Formula  Space group  System  Theory  Remark  Result
Mo2CoB2 (100) surface  Immm, No. 71  film thickness 9.4 Å  DFT-LDA  -  electronic DOS in a window of about ±0.2 eV centered on the Fermi energy 0.591 states/eV per atom
Cd5Se3Te2  I-4m2  -  HSE06 hybrid DFT  -  atomic volume 31.4 A^3/atom
NiPS (010) surface  P21/c, No. 14  film thickness 10.9 Å  HISS  doubtful  calculated band gap 0.29 eV
K2PbZrSe4  P2/m, No. 10  Cl replacing Se (ClSe) (6-fold site), 1/16 substitution  DFT (PBEsol)  -  substitution energy -0.53 eV
V6PdSb  Pm-3  Au substituting for Pd, 1 in 4  DFT (PBEsol)  -  electronic DOS in a window of about ±0.4 eV centered on the Fermi energy 1.346 states/eV per atom; total spin magnetic moment of the cell 0.000 Bohr magnetons; maximum site-projected spin moment 0.000 Bohr magnetons
Cd4HgSe2Te3  R3m, No. 160  -  HSE06 hybrid DFT  -  cell parameter a 4.526 Å; unit-cell edge length c 55.40 Å; density 6.036 g cm⁻³; avg. NN distance rNN 2.735 Å; shortest interatomic distance 2.661 Å
BaAgBi (11-20) surface  P-6m2, No. 187  film thickness 9.7 Å  HSE06 hybrid DFT  doubtful: it includes the strain energy of another functional's geometry  E_surf 0.60 J/m²
Ta5Mo3  I4mm  -  r2SCAN meta-GGA  -  cell parameter a 4.554 Å; unit-cell edge length c 13.12 Å
Pb2Sn4S3Se3 (10-10) surface  P-3m1, No. 164  film thickness 10.8 Å  r²SCAN+rVV10  -  calculated band gap 0.48 eV
CsSrF3  R-3c, No. 167  -  M05-2X  -  calculated widest gap in the density of states around EF 11.95 eV; calculated ε(lowest unoccupied) − ε(highest occupied) 11.95 eV
VPd3  P63/mmc, No. 194  -  HSE06 hybrid DFT  doubtful: the cells may be in different spin or electronic states, so their differences needn't come from the stated change  electronic DOS in a window of about ±0.2 eV centered on the Fermi energy 0.502 states/eV per atom; spin polarization P close to the Fermi level 51.48 %; maximum site-projected spin moment 2.088 Bohr magnetons
Ba4PdAu (001) surface  C2/c, No. 15  film thickness 6.4 Å  HSE06 hybrid DFT  -  work function Φ 2.30 eV
Pd10Au2SbAs  I4/mmm, No. 139  -  r2SCAN meta-GGA  -  formation energy -0.26 eV per atom
VW4CN4  P3m1  P substituting for N (site 4 of 4), 1 in 16  r²SCAN+SOC  -  electronic DOS in a window of about ±0.4 eV centered on the Fermi energy 0.358 states/eV per atom
ErS  Fm-3m, No. 225  -  HSE06 hybrid DFT  not the ground state  maximum site-projected spin moment 2.611 Bohr magnetons
Sc3PdO (110) surface  Cmcm, No. 63  film thickness 12.7 Å  DFT (PBEsol)  -  E_surf 1.48 J/m²
Mg2HgZn2Se5  I-4m2  (100) surface, 4.1 Å film  HSE06 hybrid DFT  -  ionization energy 6.11 eV
WRu2 (001) surface  I41/amd, No. 141  film thickness 5.9 Å  r2SCAN meta-GGA  -  electronic DOS in a window of about ±0.2 eV centered on the Fermi energy 1.117 states/eV per atom
ScCu4P2  -  (11-20) film, about 8 Å thick (on the ordered crystal's own axes), with Co for the outermost Cu  DFT-LDA  -  work function Φ 4.44 eV
beta1-Cu3Al  Fm-3m, No. 225  Zn replacing Cu (ZnCu) (next to 8 Cu), dopant: Zn, 16.7%  DFT (PBEsol)  -  electronic DOS in a window of about ±0.4 eV centered on the Fermi energy 0.222 states/eV per atom
Ba4SiGeTe8  Pm, No. 6  -  r2SCAN meta-GGA  -  atomic volume 38.6 A^3/atom
K3TaSeTe3  R3m  Sn substituting for Ta, 1 in 4  r2SCAN meta-GGA  -  cell parameter a 12.12 Å; unit-cell edge length c 7.128 Å; average distance from the impurity site to the 4 nearest atoms 2.727 Å; ΔV/V (per-atom volumes) -0.738 %
Mg4PdBi  C2/c  -  HSE06 hybrid DFT  doubtful: it includes the strain energy of another functional's geometry  formation energy -0.42 eV per atom
MgC2O4  P21/c  -  r2SCAN meta-GGA  -  calculated widest gap in the density of states around EF 3.954 eV; calculated ε(lowest unoccupied) − ε(highest occupied) 3.954 eV